1. dissociative electron attachment to gas-phase HfCl3(OSiH3) yielding HfCl2(OSiH3)⁻ + Cl: CCSD(T)//ωB97X-D3(BJ) (remark: not checked against measurements) thermochemical onset at 0 K 3.97 eV
2. the gas-phase dissociative electron attachment e⁻ + Nb(NtBu)(NEt2)3 → Nb(NtBu)(NEt2)2 + NEt2⁻: ωB97M-V//ωB97X-D3(BJ) (remark: not checked against measurements) thermochemical onset at 0 K 2.89 eV
3. the gas-phase dissociative ionization e⁻ + BHI2 → BHI + I⁺ + 2 e⁻: PBE0-D3(BJ)//ωB97X-D3(BJ) (remark: not checked against measurements) thermochemical onset at 0 K 13.90 eV
4. dissociative electron attachment to gas-phase RuOCl2 yielding RuOCl⁻ + Cl: CCSD(T)//ωB97X-D3(BJ) (remark: not checked against measurements; some of this molecule's thresholds have a large triples correction; a ground state's spin is unsure; spin-contaminated) thermochemical onset at 0 K 1.11 eV
5. the gas-phase ion-pair formation e⁻ + CoOCl → CoCl⁺ + O⁻ + e⁻: CCSD(T)//ωB97X-D3(BJ) (remark: not checked against measurements; some of this molecule's thresholds have a large triples correction) thermochemical onset at 0 K 11.73 eV
6. the gas-phase dissociative electron attachment e⁻ + Mo(allyl)(CO)2 → Mo(CO)2 + allyl⁻: r2SCAN-D4//ωB97X-D3(BJ) (remark: not checked against measurements; a ground state's spin is unsure) thermochemical onset at 0 K 2.47 eV
7. the gas-phase dissociative ionization e⁻ + Zr(SiH3)Cl3 → ZrCl3 + SiH3⁺ + 2 e⁻: PBE0-D3(BJ)//ωB97X-D3(BJ) (remark: not checked against measurements) thermochemical onset at 0 K 10.54 eV
8. gas-phase dissociative ionization e⁻ + InMe(PH3) → In(PH3) + CH3⁺ + 2 e⁻: ωB97M-V//ωB97X-D3(BJ) (remark: not checked against measurements) thermochemical onset at 0 K 12.07 eV
9. gas-phase dissociative electron attachment e⁻ + SiF3(NHtBu) → SiF2(NHtBu)⁻ + F: B2GP-PLYP-D3(BJ)//ωB97X-D3(BJ) (remark: not checked against measurements) thermochemical onset at 0 K 5.33 eV
10. the gas-phase ion-pair formation e⁻ + SnCl3(NCO) → SnCl3⁺ + NCO⁻ + e⁻: r2SCAN-D4//ωB97X-D3(BJ) (remark: not checked against measurements) thermochemical onset at 0 K 8.72 eV
11. gas-phase dissociative ionization e⁻ + SiMe3(OMe) → SiMe3 + OCH3⁺ (rearranged) + 2 e⁻: PBE0-D3(BJ)//ωB97X-D3(BJ) (remark: not checked against measurements) thermochemical onset at 0 K 12.10 eV
12. gas-phase dissociative electron attachment e⁻ + GeH3(NEtMe) → GeH3⁻ + NEtMe: CCSD(T)//ωB97X-D3(BJ) (remark: not checked against measurements) thermochemical onset at 0 K 1.45 eV
13. process PS2(g) + e⁻ → PS(g) + S⁺(g) + 2e⁻: r2SCAN-D4//ωB97X-D3(BJ) (remark: not checked against measurements) thermochemical onset at 0 K 13.89 eV
14. electron-attachment-induced fragmentation of an isolated (ZnCl2)2 cluster into ZnCl2⁻ and ZnCl2: r2SCAN-D4//ωB97X-D3(BJ) (remark: not checked against measurements) thermochemical onset at 0 K -0.25 eV
15. the gas-phase ion-pair formation e⁻ + nPrCOOH → nPr⁺ (rearranged) + HOCO⁻ + e⁻, parent molecule: butyric acid: B2GP-PLYP-D3(BJ)//ωB97X-D3(BJ) (remark: not checked against measurements) thermochemical onset at 0 K 9.72 eV
16. gas-phase dissociative electron attachment e⁻ + Si(iPr)F2 → SiF2 + iPr⁻: ωB97M-V//ωB97X-D3(BJ) (remark: not checked against measurements) thermochemical onset at 0 K 1.60 eV